monoclinic Bi8NiAl7B16O48(001) slab (C2) by r²SCAN => surface energy 0.94 J/m²